| Crystal | Space group | Method | Result |
|---|---|---|---|
| ordered MoS₁.₅Te₀.₅ | C2/m, No. 12 | HSE06+D3 | a 26.71 Å; unit-cell edge length b 3.220 Å; cell length c 5.544 Å; density ρ 5.874 g/cm³; mean nearest-neighbour distance 2.430 Å; conventional-cell β 99.80 deg |
| IrMnRu₄ | Pm, No. 6 | PET-OMat-S (machine-learned potential) | G_Hill 164.2 GPa; Young's modulus (Voigt–Reuss–Hill average) 393.4 GPa; max. Γ phonon freq. (computed cell) 241.0 1/cm; mixing enthalpy with respect to P2/m MnIr₅ and P2/m MnRu₅ -19.91 meV/atom; isotropic Poisson ratio (VRH) 0.198; longitudinal sound speed in the polycrystalline material 5.737 km/s |